{"compound": "CsWF7", "space_group": "R3m", "method": "PBE", "formation energy [eV per atom]": -2.8}
{"compound": "AlTiBO5", "space_group": "P21", "method": "r2SCAN", "volumetric mass density [g cm⁻³]": 3.85, "signed distance to the hull of all other phases (positive above) [meV atom⁻¹]": 72, "cohesion energy [eV per atom]": 6.61}
{"compound": "MgH5AsO6", "space_group": "No. 1", "method": "r2SCAN+rVV10", "magnetic moment per atom [μ_B/atom]": 0.0}
{"compound": "Ac2AlSn", "space_group": "No. 225", "method": "r2SCAN", "formation energy [eV per atom]": -0.4}